Computed values

compound	system	functional	remark	63Cu isotropic hyperfine interaction at the main spin-bearing atom, charge state +1 [MHz]
substitutional Cu on an Ga site with added H near the amorphous SiO2/amorphous InGaZnO4 interface	a-InGaZnO4 side of interface 1, d = 2.8 Å	HSE	one site in one model; this method missed its lab check	-251.0